Calculated properties

tetragonal (P4mm) PbZr0.5Ti0.5O3(001) sandwiched between short-circuited Rh(001) electrodes, 16 cation planes thick, ending in (Zr,Ti)O2 below and PbO above, ordered alloy, fcc Rh strained to fit the film, single domain, at the top electrode by PBEsol on r²SCAN+rVV10 geometries (remark: the same calculation in r2SCAN+rVV10 missed its lab check; the electrode is strained by up to 6.0%; an interface reacted; includes any change in the interface's bonding) => Φn(P away from electrode) − Φn(P toward electrode) -0.02 eV
adsorbate-free Al(111), band of the skeletal bend at C bonded to O and Ru (mixed with the symmetric Ru-C stretch of C bonded to O and Ru; skeletal bend at Ru bonded to three Al and six C; the highest in wavenumber of 3 such; 2 modes per cell) at the reacting site after the step Ru(dmbd)(CO)3 → Ru(dmbd)(CO)2* + CO* (dmbd = 2,3-dimethylbutadiene), computational cell 1.1 nm² in area by r²SCAN+rVV10 (remark: the product may have lower forms) => portion of the band attributable to the stated motion 42 %
La,Nb co-doped antipolar orthorhombic Pbca ZrO2 with 6.25% La and 6.25% Nb on the cation sites, epitaxially strained to the (001) plane of the polar phase at +2% biaxial strain, in its own lowest-energy orientation, single Zr28La2Nb2O64 SQS by HSE06 on r²SCAN+rVV10 geometries (remark: not checked against measurements) => calculated band gap (counting any defect levels) 4.5 eV
I on one Ti site 2.2 Å below the TiN(100) surface by rev-vdW-DF2 (remark: run without spin, though it may be magnetic; metastable, as the impurity lies over 1 eV lower away from the site) => I height above the topmost atoms of the clean surface -2.43 Å, off-centre displacement of the iodine atom 0.62 Å, I–N NN distance 2.09 Å, I–Ti NN distance 2.58 Å, q_Bader(I) 0.69 e, maximum host-atom displacement Δr_max 0.75 Å
tantalum disilicide (P6222), suspended (0001)-oriented film, 2.4 nm in thickness,, conduction along [11-20] at 300 K, 11 atomic planes thick by RPBE on rescaled r²SCAN geometries (remark: not checked against measurements) => G_ball/W 13.1 G₀/nm, Sharvin conductance per unit cross section GSh/A 0.419 ×10¹⁵ S/m², per-area ballistic conductance ratio (G/A)/(G/A)_bulk 1.13, ratio of electrical conductivity to that of the bulk for a common constant relaxation time 0.843
gaseous C5Me5, name: pentamethylcyclopentadienyl radical by binary-encounter-Bethe (BEB) theory on Hartree-Fock orbitals with an ωB97M-V threshold (remark: not checked against measurements) => total electron-impact ionization cross section at 8 eV 0.224 Å², total electron-impact ionization cross section at 10 eV 0.952 Å²
OH-terminated α-cristobalite SiO2(101) with 4.9 OH nm⁻² as single silanols, reaction O-H* + ZnMe2 → O-ZnMe* + CH4 (first ligand exchange), simulation box cross-sectional area: 1.63 nm2 by transition-state theory on HSE06-D3(BJ)//r²SCAN+rVV10 (remark: r2SCAN+rVV10 missed its lab check on barriers) => log10 of the pseudo-first-order rate constant (s⁻¹) for reaction of a free site with the gas at 1 Torr and 100 °C 0.1, log10 of the pseudo-first-order rate constant (s⁻¹) for reaction of a free site with the gas at 1 Torr and 200 °C 0.3, log10 of the pseudo-first-order rate constant (s⁻¹) for reaction of a free site with the gas at 1 Torr and 300 °C 0.5, log10 of the pseudo-first-order rate constant (s⁻¹) for reaction of a free site with the gas at 1 Torr and 400 °C 0.6, log10(kf/s⁻¹) at 100 °C starting from the adsorbed pre-reaction complex 4.9, log10(kf/s⁻¹) at 200 °C starting from the adsorbed pre-reaction complex 6.5
gas-phase proton-transfer reaction Al(NH2)2Cl + NH3 → Al(NH2)3 + HCl by collision-limit rate theory on ωB97M-V//ωB97X-D3(BJ) (remark: this method missed its lab check on rates; no saddle was found, and the real rate may be far lower) => log10 k∞ at 100 °C (upper limit, k∞ in cm³ molecule⁻¹ s⁻¹) -20.6, log10 k∞ at 200 °C (upper limit, k∞ in cm³ molecule⁻¹ s⁻¹) -18.2, log10 k∞ at 300 °C (upper limit, k∞ in cm³ molecule⁻¹ s⁻¹) -16.6, log10 k∞ at 400 °C (upper limit, k∞ in cm³ molecule⁻¹ s⁻¹) -15.5
β-ZrF4(100) with one extra ZrF4 unit, reaction Zr* + N2H4(g) → Zr(N2H4)* at the added Zr atom (originally bonded to 6 F), periodic surface cell, 1.54 nm² in area by r²SCAN+rVV10 (remark: not checked against measurements) => energy change on ligand uptake -2.31 eV
amorphous InGaO_x (In/Ga = 3/1), O atom (neighbours Ga at 1.97 Å (which has 5 O), In at 2.24 Å (4 O), In at 2.24 Å (6 O), In at 2.28 Å (5 O); 2.61 Å from the defect) at an O vacancy (charge 0; the missing O was bonded to 3 In and 1 Ga; nearest metals In at 1.7 Å, In at 2.0 Å, Ga at 2.4 Å, In at 2.7 Å and In at 3.6 Å), smeared by 1 eV, energy axis anchored to the peak position measured for ZnO by r²SCAN with a full core hole (remark: such values missed their lab check; a learned potential made the glass) => photon energy at which the O K-edge absorption cross section first reaches 0.25 Mb 531.84 eV, O K-edge absorption centroid position in the 528–548 eV window 538.33 eV, energy position of peak 1 of 2 in the O K-edge X-ray absorption near-edge structure 533.6 eV, O K-edge absorption peak energy (2nd of 2 peaks) 538.4 eV
La-substituted Zn0.67Mg0.33O in the rocksalt structure (cation-site occupancy: 4.17% La, 2.08% compensating vacancies), no applied stress, one SQS realization with cell contents Zn29Mg16La2O48 by LDA (remark: not checked against measurements) => a-axis lattice constant 4.250 Å
otherwise clean Ge(001)-2×1 under −3.0% in-plane strain, reaction GeH3* → GeH2* + H* (decomposition of an adsorbed fragment; the group's H moves to a surface Ge atom that is two bonds from its site, and its Ge atom bonds to a surface Ge atom that is two bonds from its site) at the two atoms of one dimer (Ge-GeH3 and Ge-H), slab model with a 2.41 nm² lateral cell by rev-vdW-DF2//r²SCAN+rVV10 (remark: not checked against measurements; a state with two lone dangling bonds may have a lower, spin-polarized form) => energy change of the reaction 0.26 eV
perovskite-phase BaZrO3 with Nb occupying 1 of the Zr sites and N occupying 1 of the O sites in 8 formula units, stress-free P4 cell, most stable ordering found, pseudocubic frame with a ≤ b ≤ c by PBEsol on r²SCAN+rVV10 geometries (remark: not checked against measurements) => average a-axis dynamical effective charge of barium 2.76 e, mean Born effective charge Z*bb of Ba 2.76 e, mean cc component of the Born effective charge tensor of Ba 2.73 e, average a-axis dynamical effective charge of zirconium 6.21 e, mean Born effective charge Z*bb of Zr 6.21 e, mean cc component of the Born effective charge tensor of Zr 6.20 e
HfSiO4 (I41/amd), La on Hf's site next to a vacancy of O, charge -2, spin 1/2, about Cs symmetry, nucleus: O with 1 Si at 1.62 Å, 1 Hf at 2.08 Å and 1 La at 2.48 Å, 5.16 Å from the atom with the most spin, mean of 2 alike by HSE => isotropic part of the ¹⁷O hyperfine tensor -9.07 MHz, axial component of the ¹⁷O hyperfine tensor, (A∥ − A_iso)/2 -2.12 MHz, nuclear quadrupole coupling constant of ¹⁷O -3.97 MHz, η_EFG 0.08, spin density integrated over the atom's Voronoi cell 0.027 electrons, spin-up minus spin-down s occupation in the atom's PAW sphere 0.001 electrons
hexagonal boron nitride, (Vac_N–Mg_B) defect complex, at the measured lattice, charge -1, spin 1/2, about Cs symmetry, nucleus: N with 3 B at 1.44 to 1.45 Å, 3.48 Å from the atom with the most spin, mean of 2 alike by r²SCAN on HSE06 geometries (remark: in a test radical the isotropic part was over 25% off the all-electron value) => ¹⁴N isotropic hyperfine coupling constant 3.15 MHz, ¹⁴N anisotropic hyperfine constant b (A∥ = a + 2b) 0.68 MHz
As vacancy with added H near the Al2O3/As-terminated In0.5Ga0.5As(001) interface, d = 1.1 Å into In0.5Ga0.5As, interface 1: upper As-term. In0.5Ga0.5As(001)/Al2O3 by r²SCAN (remark: one site in one model; not checked against measurements) => Eb(H) at constant q = +2 (vs. free H atom, Eb > 0 means bound) 3.36 eV, Eb(H) at constant q = +1 (vs. free H atom, Eb > 0 means bound) 2.48 eV, H binding energy Eb (free-atom reference, EF at the In0.5Ga0.5As VBM, positive = bound) 2.97 eV, energy gain on capture of a neutral H atom from vacuum (Fermi level at the centre of the In0.5Ga0.5As gap, positive if exothermic) 2.87 eV, H binding energy Eb (free-atom reference, positive if bound, EF at the In0.5Ga0.5As CBM) 2.78 eV
SiCl4 adsorbed on Si-terminated PtSi(011) (b < a < c) precovered with 17.7 Pt nm⁻², slab area 1.58 × 10⁻¹⁴ cm² per cell by RPBE//rev-vdW-DF2 (remark: the same calculation in rev-vdW-DF2 missed its lab check on clean surfaces) => adsorbate binding energy (negative = attractive) 0.36 eV
bare RuO2(110), ordered monolayer of the thiol C18H38S (R-SH → RS* + H*, R = octadecyl, H* on a surface anion), 5.1 molecules per nm², 2 per cell by rev-vdW-DF2 (remark: this kind of calculation missed its lab check; r2SCAN+rVV10's magnetism here may be an artefact; without spin, though the layer may be magnetic) => coating thickness t (highest atom of the surface before coating to highest atom of the monolayer, H ignored) 22.7 Å
the third transition state in the aqueous cleavage of the Si-N bond of Si(NH2)F2-N(SiH3)2 (a cluster model of silicon nitride) by H2PO4⁻, 3 further explicit waters, etchant at 1 mol/L, associative path; at this point: Si-O forms by B3LYP-D4/C-PCM => length of the Si–N bond to the leaving group 1.732 Å, absolute value of the imaginary frequency 69 cm⁻¹, bond-forming Si–O distance 3.010 Å, forming bond–leaving group bond angle 174 deg
adatom of Pt on free-standing pentagonal monolayer PdSe2 by rev-vdW-DF2 (remark: the same atoms are lower as another defect; such values missed their lab check) => E(+1/0) - E_VBM -0.14 eV, E_CBM - E(+1/0) 1.53 eV, vacuum-referenced (+1/0) charge transition level -5.74 eV, E(0/-1) - E_VBM 1.12 eV, E_CBM - E(0/-1) 0.27 eV, vacuum-referenced (0/-1) charge transition level -4.47 eV
Zr at the Σ9 (221)[1-10] symmetric tilt grain boundary in fcc Rh, one solute atom per 0.87 nm² by r²SCAN (remark: only its sign was checked against measurements; the host has moments that may be an artifact) => solute-induced change in the work of separation per solute atom in the Rice-Wang model, solute staying where cleavage leaves it (negative = embrittling) 0.00 eV, ΔW_sep per unit area, no solute redistribution after cleavage 0.00 J/m^2
osmium (P63/mmc), suspended (0001)-oriented film, 0.65 nm in thickness,, thickness: 3 atomic layers, top-side adsorbate: ordered Cl at 7.7 atoms/nm², temperature: 300 K, transport direction: [1-100] by RPBE on rescaled r²SCAN geometries (remark: not checked against measurements; the adsorbed atoms are so close that they probably repel and overlap) => conductance per unit width in the ballistic limit (Fermi energy shifted by -0.2 eV) 10.7 G₀/nm, conductance per unit width in the ballistic limit (Fermi energy shifted by -0.1 eV) 10.3 G₀/nm, conductance per unit width in the ballistic limit (Fermi energy shifted by +0.1 eV) 9.98 G₀/nm, conductance per unit width in the ballistic limit (Fermi energy shifted by +0.2 eV) 10.0 G₀/nm
the aqueous cleavage of the Si-N bond of SiH(OH)2-NHSiH3 (a cluster model of silicon nitride) by F⁻ with NH4⁺, 3 further explicit waters, etchant at 1 mol/L, its parts already together, associative path by ωB97M-V/C-PCM//B3LYP-D4 (remark: this method missed its lab check) => Gibbs free energy of association of the separated reactants into the reactant complex at 25 °C 16.0 kJ/mol, Gibbs free energy change at 25 °C from the separated reactants to transition state 1 (Si-F bond-forming step) 37.4 kJ/mol, relative Gibbs energy of intermediate 1 (adduct, 25 °C, separated reactants = 0) 25.2 kJ/mol, G(TS2) − G(separated reactants) for H transfer at 25 °C 52.0 kJ/mol, ΔG of the second intermediate vs. separated reactants (adduct, 25 °C) 16.7 kJ/mol, Gibbs free energy of TS3 (Si-N bond cleavage and H transfer) relative to the separated reactants at 25 °C 22.0 kJ/mol
extra O atom at an interstitial site near the amorphous ZrO2/amorphous Al2O3 interface, in amorphous Al2O3, 2.6 Å away from interface 2, relaxed coordination 2 × Al + 1 × O in charge state +2 and 3 × Al in charge state -2 by HISS (remark: one site in one model; a metastable level in HSE06; the same calculation in HSE06 missed its lab check) => Fermi level above the amorphous ZrO2 VBM at which charge states +2 and +1 have equal formation energy 1.96 eV, Fermi level above the amorphous ZrO2 VBM at which charge states +1 and 0 have equal formation energy 1.20 eV